First-principles data

r2SCAN meta-GGA gives Ru<sub>5</sub>Rh (Amm2, No. 38) a ΔH<sub>f</sub> of 0.00 eV atom⁻¹.

r2SCAN+rVV10 predicts that sulvanite-type Cu<sub>3</sub>TaTe<sub>4</sub> has an electron effective mass of 1.00 m_0.